Calculated properties

r2SCAN gives Nb3As2P (Imm2) a density of states within about 0.4 eV of the Fermi level of 0.249 states/eV per atom.

optB88-vdW gives a neutral Al vacancy (site 5 of 9) in Pt4NiCuAl9 (P1) (45-atom cell) a density of states within about 0.4 eV of the Fermi level of 0.474 states/eV per atom.

PBEsol predicts that La6Pd9Au3SiSb11 (C222) has a density of states within about 0.4 eV of the Fermi level of 0.371 states/eV per atom.

HISS predicts that Nb6Ni7 (R-3m) has a density of states within about 0.4 eV of the Fermi level of 0.794 states/eV per atom.

LDA gives neutral C at an interstitial site in Re4Al11 (P-1) (30-atom host supercell) a density of states within about 0.4 eV of the Fermi level of 0.288 states/eV per atom.

SG4 gives Ge6Si5C (Pm) a density of states within about 0.4 eV of the Fermi level of 0.080 states/eV per atom.

r²SCAN+rVV10 gives Ta replacing Nb in NbMoSe2Te2 (P-6m2) (1/4 substitution) (remark: doubtful: the cells may differ in a second way, such as a distortion that only some of them made, so their differences needn't come from the stated change) a density of states within about 0.4 eV of the Fermi level of 0.556 states/eV per atom.

r2SCAN predicts that BaSr3Pd (Pm-3m) has a density of states within about 0.4 eV of the Fermi level of 0.832 states/eV per atom.

rVV10 predicts that TiFe4In (F-43m) (remark: doubtful) has a density of states within about 0.4 eV of the Fermi level of 0.813 states/eV per atom, a spin polarisation near the Fermi level of -6.78 % and a largest spin moment on one atom of 1.828 μB.

SCAN+rVV10 predicts that Mg4Ta3TiN8 (R-3m) has a density of states within about 0.4 eV of the Fermi level of 0.266 states/eV per atom.

LDA predicts that LaZrGe (P4/nmm) has a density of states within about 0.4 eV of the Fermi level of 1.253 states/eV per atom.

r²SCAN+SOC predicts that Te replacing Se (site 1 of 5) in Ta2W3S5Se5 (Cm) (1/15 substitution) has a density of states within about 0.4 eV of the Fermi level of 0.232 states/eV per atom.

LDA predicts that ScZrS (P4/nmm) has a density of states within about 0.4 eV of the Fermi level of 0.851 states/eV per atom.

HSE06+D3(BJ) predicts that TaTi2Sn2Se10 (P3m1) has a density of states within about 0.4 eV of the Fermi level of 0.218 states/eV per atom.

HSE06 gives MgNb17C9 (Cm) a density of states within about 0.4 eV of the Fermi level of 0.367 states/eV per atom.

r2SCAN predicts that W2MoVO8 (Cmm2) has a density of states within about 0.4 eV of the Fermi level of 0.355 states/eV per atom.

PBEsol predicts that the neutral Ag vacancy in PtAgBi6 (R-3) (32-atom host supercell) has a density of states within about 0.4 eV of the Fermi level of 0.511 states/eV per atom.

rMS-RPBEl predicts that Ti6NO (R-3) has a density of states within about 0.4 eV of the Fermi level of 0.670 states/eV per atom.

r2SCAN predicts that Bi substituting for Ir in Cr3Ir (Pm-3n) (1 in 8) has a density of states within about 0.4 eV of the Fermi level of 1.208 states/eV per atom.

HSE06 predicts that neutral Ir on the Zr site in Zr2IrPt3Si4 (P-4m2) (40-atom host supercell) has a density of states within about 0.4 eV of the Fermi level of 0.222 states/eV per atom.

BEEF-vdW predicts that Ag replacing Al (site 1 of 2) in D022 TaAl3 (1/27 substitution) has a density of states within about 0.4 eV of the Fermi level of 0.247 states/eV per atom.

LDA gives the neutral Yb vacancy in YbPt2 (Fd-3m) (24-atom host supercell) a density of states within about 0.4 eV of the Fermi level of 3.997 states/eV per atom.

PBEsol gives Zr2PtPdCu2In2 (P-4m2) a density of states within about 0.4 eV of the Fermi level of 0.412 states/eV per atom.

r2SCAN gives V2Ni8AlGa (P-1) a density of states within about 0.4 eV of the Fermi level of 0.803 states/eV per atom, a shear modulus (Hill average) of 79.35 GPa, a Young's modulus (Hill average) of 211.5 GPa, an energy of mixing from VNi4Al and VNi4Ga in the C2/m structure of -2.237 meV/atom, a Poisson's ratio (Hill average) of 0.333 and a longitudinal speed of sound in a polycrystal of 6.200 km/s.

rVV10 gives the neutral S vacancy (next to 2 Ti and 1 W) in W2TiMoS8 (Pmm2) (24-atom host supercell) (remark: doubtful: the average over energy may be far from the value at the Fermi level itself, and can even change the other way) a density of states within about 0.4 eV of the Fermi level of 0.195 states/eV per atom.

rVV10 predicts that Sb replacing Se (site 2 of 3) in TaW3S2Se6 (P-6m2) (4.17% Sb substitution) has a density of states within about 0.4 eV of the Fermi level of 0.318 states/eV per atom.

r²SCAN+rVV10 gives PtNi2CuAl4 (Pmmm) a density of states within about 0.4 eV of the Fermi level of 0.307 states/eV per atom.

r2SCAN predicts that the neutral Al vacancy (site 1 of 2) in Ti5Cu3Al2 (P3m1) (40-atom host supercell) has a density of states within about 0.4 eV of the Fermi level of 0.833 states/eV per atom.

rMS-RPBEl predicts that Mg2Pd9In (P4/mmm) has a density of states within about 0.4 eV of the Fermi level of 0.836 states/eV per atom.

PBEsol predicts that neutral Cu on the Al site (next to 12 Al) in CuAl7 (P1) (32-atom host supercell) has a density of states within about 0.4 eV of the Fermi level of 0.347 states/eV per atom.

r2SCAN gives N replacing C in Hf2TlC MAX phase (1/8 substitution) a density of states within about 0.4 eV of the Fermi level of 0.248 states/eV per atom.

PBEsol gives Zn replacing Al in Co2AlSi2 (P-3m1) (1/9 substitution) a density of states within about 0.4 eV of the Fermi level of 0.368 states/eV per atom.